Calculated properties

1. CeS2Br2 (C2/m): r2SCAN+rVV10 shifted to the HSE06 gap linear absorption coefficient (direct transitions, 589 nm) 13 per μm
2. ordered CuI₀.₅Br₁.₅ (Pm): r2SCAN+rVV10 shifted to the HSE06 gap linear absorption coefficient (direct transitions, 589 nm) 49 per μm
3. C₇H₅FeNO₅ (P2₁/c): r2SCAN+rVV10 shifted to the HSE06 gap linear absorption coefficient (direct transitions, 589 nm) 9.3 per μm
4. actinium ruthenium oxide (Ac₅Ru₂O₁₂) (C2/m): r2SCAN shifted to the HSE06 gap linear absorption coefficient (direct transitions, 589 nm) 1.7 per μm
5. Rb₃PmSb₂Te₆ (C2/m): r2SCAN+rVV10 shifted to the HSE06 gap (remark: 4f levels left out) linear absorption coefficient (direct transitions, 589 nm) 4.7 per μm
6. thallium indium tantalum chloride (Tl₂InTaCl₈) (P2/m): r2SCAN+rVV10 shifted to the HSE06 gap linear absorption coefficient (direct transitions, 589 nm) 9.4 per μm
7. BaPdO(AsO₄) (C2/c): r2SCAN shifted to the HSE06 gap linear absorption coefficient (direct transitions, 589 nm) 37 per μm
8. cesium copper iron chloride (CsCuFe₂Cl₈) (C2/m): r2SCAN+U+rVV10 shifted to the HSE06 gap linear absorption coefficient (direct transitions, 589 nm) 20 per μm
9. Ti₃O₅ (trititanium pentaoxide) (C2/m): r2SCAN+U shifted to the HSE06 gap linear absorption coefficient (direct transitions, 589 nm) 19 per μm
10. AgTeO₄ (P2/m): r2SCAN+rVV10 shifted to the HSE06 gap linear absorption coefficient (direct transitions, 589 nm) 28 per μm
11. cadmium iron chloride (CdFeCl₁₄) (P1): r2SCAN+rVV10 shifted to the HSE06 gap linear absorption coefficient (direct transitions, 589 nm) 3.8 per μm
12. ordered CuI₀.₅Cl₁.₅ (Pm): r2SCAN+rVV10 shifted to the HSE06 gap linear absorption coefficient (direct transitions, 589 nm) 47 per μm
13. RbTl2NbBr8 (P2/m): r2SCAN+rVV10 shifted to the HSE06 gap linear absorption coefficient (direct transitions, 589 nm) 13 per μm
14. sodium zirconium titanium fluoride (NaZr₂TiF₁₁) (C2/m): r2SCAN+U shifted to the HSE06 gap linear absorption coefficient (direct transitions, 589 nm) 7.1 per μm
15. AgV₂(P₂O₇)₂ (P1̄): r2SCAN+U shifted to the HSE06 gap linear absorption coefficient (direct transitions, 589 nm) 4.2 per μm
16. MgMo₂O₂(PO₄)₂ (P1): r2SCAN+U shifted to the HSE06 gap linear absorption coefficient (direct transitions, 589 nm) 14 per μm
17. cesium molybdenum oxide (CsMo₃O₉) (C2/m): r2SCAN+U shifted to the HSE06 gap linear absorption coefficient (direct transitions, 589 nm) 9.9 per μm
18. Li4FeIrO6 (C2): r2SCAN+U shifted to the HSE06 gap linear absorption coefficient (direct transitions, 589 nm) 21 per μm, ideal solar conversion efficiency of a 0.5 micron thick PV cell without phonon-assisted absorption 30.0 %
19. C₂₈H₂₂Br₄O₄ (P1̄): r2SCAN+rVV10 shifted to the HSE06 gap linear absorption coefficient (direct transitions, 589 nm) 26 per μm
20. K₂Ag₂TeO₆ (C2/m): r2SCAN shifted to the HSE06 gap linear absorption coefficient (direct transitions, 589 nm) 29 per μm
21. radium iridium oxide (RaIr₂O₆) (P3̄1m): r2SCAN shifted to the HSE06 gap linear absorption coefficient (direct transitions, 589 nm) 49 per μm
22. potassium thallium copper bromide (KTlCuBr₄) (P2₁/m): r2SCAN+rVV10 shifted to the HSE06 gap linear absorption coefficient (direct transitions, 589 nm) 27 per μm
23. cesium vanadium arsenide (Cs₂VAs₂) (Ibam): r2SCAN+rVV10 shifted to the HSE06 gap linear absorption coefficient (direct transitions, 589 nm) 7.8 per μm
24. SrAg₂TeO₆ (P2₁/c): r2SCAN shifted to the HSE06 gap linear absorption coefficient (direct transitions, 589 nm) 70 per μm
25. rubidium lithium copper fluoride (Rb₃LiCu₂F₉) (P3̄m1): r2SCAN shifted to the HSE06 gap linear absorption coefficient (direct transitions, 589 nm) 14 per μm, ideal solar conversion efficiency of a 0.5 micron thick PV cell without phonon-assisted absorption 18.0 %
26. C24H18N6 (P-1): r2SCAN+rVV10 shifted to the HSE06 gap linear absorption coefficient (direct transitions, 589 nm) 0.53 per μm
27. lanthanum palladium oxide (La₂PdO₂) (I4/mmm): r2SCAN shifted to the HSE06 gap linear absorption coefficient (direct transitions, 589 nm) 25 per μm
28. SrBi2OsO8 (Cmmm): r2SCAN shifted to the HSE06 gap + spin-orbit coupling linear absorption coefficient (direct transitions, 589 nm) 24 per μm
29. thallium iron chloride (TlFe₂Cl₈) (C2/m): r2SCAN+U+rVV10 shifted to the HSE06 gap linear absorption coefficient (direct transitions, 589 nm) 12 per μm
30. BaAuS6 (P-1): r2SCAN+rVV10 shifted to the HSE06 gap linear absorption coefficient (direct transitions, 589 nm) 44 per μm
31. CuS₂Cl (P2₁/c): r2SCAN+rVV10 shifted to the HSE06 gap linear absorption coefficient (direct transitions, 589 nm) 9.3 per μm
32. cesium lutetium iron sulfide (CsLuFeS₃) (Cmcm): r2SCAN+rVV10 shifted to the HSE06 gap linear absorption coefficient (direct transitions, 589 nm) 13 per μm